compound & symmetry & case & theory & remark & isotropic component of the aluminum-27 hyperfine interaction [MHz] & b(²⁷Al) = (A$_∥$ − A$_{iso}$)/2 [MHz] \\
\hline
wurtzite AlN & P63mc & B on Al's site next to Sc on Al's site, charge +1, spin 1/2, about Cs symmetry, nucleus: Al with 4 N at 1.86 to 1.89 Å, 1.89 Å from the atom with the most spin, mean of 2 alike & PBEsol on HSE06 geometries & the isotropic part lacks core polarization & -22.7 & 0.98 \\
corundum (alumina) & - & Si on the Al site complexed with Ca on the Al site, charge +2, spin 1, about C1 symmetry, nucleus: Al with 6 O at 1.80 to 2.20 Å, 2.2 Å from the atom with the most spin & DD-PBE0 on HSE06 geometries & the isotropic part lacks core polarization & -12.9 & 0.29 \\